Simulation summary

## half-Heusler NiMnSb (space group F-43m), (110) surface, 8.2 Å film
PBEsol results
calculated band gap: 0.00 eV
measured: bulk NiMnSb (C1_b half-Heusler, F-43m): band gap 0 eV (metallic, no gap)

## BaPd2PAs (space group #123)
PBEsol results
bulk modulus: 67 GPa

## (110) NiCuAl2 surface (space group #123), 4.1 Å slab
PBE results
surface energy: 1.27 J/m2

## In4GaP2As3 (space group R3m), (11-20) surface, 6.3 Å film
PBE+D3 results
electron affinity: 4.57 eV

## 1T-SnSe2 (space group #164), free-standing 2D crystal, 5 layers thick
HSE06 results
ionization potential: 6.34 eV

## NbTiS4 (space group #187), neutral titanium-site vacancy, 24-atom simulation cell
LDA results
remark: doubtful: the cells may differ in a second way, such as a distortion that only some of them made, so their differences needn't come from the stated change
density of states within about 0.4 eV of the Fermi level: 0.570 states/eV per atom

## (100) Pd4ZnAl surface (space group #31), 6.1 Å slab
PBE results
density of states within about 0.2 eV of the Fermi level: 0.434 states/eV per atom

## ZrO2 (space group P42/nmc)
r2SCAN results
calculated smallest direct gap: 4.680 eV
measured: ZrO2 (tetragonal, P42/nmc): smallest direct gap 5.87 eV (film, nanostructure, 5 nm layers in Al2O3 nanolaminate, Al2O3 absorption subtracted, optical transmission and reflection)